Calculated properties

- (101)-oriented alpha-cristobalite SiO2 with 4.9 Q3 Si-OH surface sites per nm², band of the rock of CH3 bonded to N (mixed with the antisymmetric deformation of CH3 bonded to N; the highest in wavenumber of 3 such; 3 modes per cell) at the reacting site after the step Mg-O-H* + Hf(NMe2)4 → Mg-O-Hf(NMe2)3* + HNMe2 (earlier: MgCp2 binds at O-H and loses Cp as CpH, then H2O replaces the grafted group's Cp with OH, releasing CpH), 1.6 nm² supercell: r²SCAN+rVV10 (remark: the product may have lower forms) participation of the named motion in the band 68 %